Simulation summary

Q: What does r2SCAN+rVV10 give for a free-standing (100) film of 8 cation layers cut from tetragonal (P42/nmc) Hf0.5Zr0.5O2 (indexed on a 3.6 × 3.6 × 5.2 Å cell, Hf and Zr in alternate planes, with 1 × (O replaced by NH) on each face per 37 Å² cell) (remark: not checked against measurements; it may have no barrier to the lower form; only metastable)?
A: The E_surf (mean of both faces, relative to the crystal and free NH3 and H2O at 0 K) is 2.28 J m-2, the excess energy over the bulk monoclinic (P21/c) polymorph and free NH3 and H2O molecules at 0 K is 753.2 meV per cation and the E_rel with respect to the lowest minimum located for this film is 45 meV per cation.

Q: What does r2SCAN on r2SCAN+rVV10 geometries give for a vacuum-separated HfO2 (010) slab containing 6 cation planes and constructed from the nonpolar orthorhombic structure (space group Pbcn) (indexed in a 4.9 × 5.7 × 5.2 Å basis, double-sided H2O adsorption, 1 per side per 25 Å² cell) (remark: the same calculation in r2SCAN+rVV10 missed its lab check; it may have no barrier to the lower form; only metastable)?
A: The E_surf (mean of both faces, relative to the crystal and free H2O at 0 K) is 0.65 J m-2 and the average adsorption energy E_ads per H2O molecule, referenced to the clean slab (negative if favourable) is -1.411 eV.